First-principles data

mBEEF gives the (10-10) surface of La3AuAl3Si2 (P-62m) (18.7 Å film) (remark: doubtful: it includes the strain energy of another functional's geometry) a γ_surf of 0.81 J/m2.
HSE06 hybrid DFT gives a neutral missing bismuth atom (V(Bi)) (site 3 of 3) in Ba-Ca-Pd-Bi compound Ba2CaPd3Bi4 (P-4m2) (simulation box of 30 atoms) a density of electronic states g(E) within roughly 0.4 eV on either side of the Fermi level of 0.401 states/eV per atom.
DFT (PBEsol) predicts that a neutral phosphorus antisite on the arsenic site (P(As)) (site 1 of 3) in Al5As3In2P4 (R3m) (simulation box of 42 atoms) has a theoretical widest gap in the density of states around EF of 0.701 eV and a theoretical HOMO-LUMO gap of 0.701 eV.
DFT (PBEsol) gives the (010) surface of Ca2CrNbO6 (P21/c) (11.0 Å film) (remark: not the ground state) an electron affinity χ of 3.62 eV.
HSE06 hybrid DFT predicts that a lead atom occupying a magnesium lattice site (Pb(Mg)) in magnesium sesquicarbide (C2/m) (with 6.25% lead) has a unit-cell parameter a of 4.871 Å, a cell parameter along the b axis of 4.724 Å, a c lattice constant of 5.128 Å, an average distance from the impurity site to the 6 nearest atoms of 2.588 Å and a change in cell volume per atom of 4.587 %.
PET-MAD-S 1.6+D3(BJ) (machine-learned potential) gives a (1 1 0) slab of rubidium sodium rhodium fluoride (Rb2NaRhF6) (Fm-3m) (12.0 Å thick) a γ_surf of 0.68 J/m2.
DFT-LDA gives a (1 0 0) slab of barium magnesium oxide (BaMg2O3) (Immm) (8.9 Å thick) (remark: doubtful: it includes the strain energy of another functional's geometry) a γ_surf of 1.49 J/m2.
HSE06 hybrid DFT gives a neutral missing uranium atom (Va(U)) in U-V compound UV2 (Fd-3m) (supercell size: 24 atoms, chemical potential limit: V-rich) (remark: doubtful: it includes the strain energy of another functional's geometry) a formation enthalpy of 5.38 eV.